Computed values

Within HSE, 8H-SiC [P63mc] is found to have a theoretical largest Eg near the Fermi energy of 2.691 eV and a theoretical energy of the lowest unoccupied state relative to the highest occupied state of 2.691 eV. In experiments on it, the band gap is 2.86 eV (8H, indirect, exciton gap). Within TM, the (110) SnAuCu surface [F-43m] (10.7 Å slab) is found to have a work function φ of 4.58 eV.